Simulation summary

cubic scandium(III) oxide, point defect As_i
functional: r2SCAN
remark: the guest may have taken a host atom's site
d_min(As–Sc), q = -3: 2.35 angstrom